Q: What does r2SCAN+rVV10 give for a (211)-oriented surface of SnMgSb2 (space group I-42d)?
A: The surface energy γ is 0.64 J/m2.

Q: What does r2SCAN give for a (11-20)-oriented surface of ZrSc6Sr7O18 (space group R-3)?
A: The surface energy γ is 1.10 J/m2.

Task: estimate the r2SCAN result for the (211) surface of Sn2ClF3 (space group P213).
Answer: surface energy γ 0.27 J/m2

Task: estimate the r2SCAN result for a (011)-oriented surface of KNaAg2N2O6F2 (space group Imm2) (remark: perhaps lowered by a distortion).
Answer: surface energy γ 0.24 J/m2